{"compound": "orthorhombic Sn5La2", "space_group": "No. 65", "method": "r2SCAN+rVV10", "formation energy per atom [eV per atom]": -0.69}
{"compound": "GdCr3(BO3)4", "space_group": "R32", "method": "r²SCAN", "formation energy per atom [eV per atom]": -2.71}
{"compound": "rhombohedral Bi16Te3", "space_group": "No. 166", "method": "r2SCAN+rVV10", "formation energy per atom [eV per atom]": -0.07}
{"compound": "tetragonal Ag2SrSi2", "space_group": "No. 139", "method": "r²SCAN", "formation energy per atom [eV per atom]": -0.31}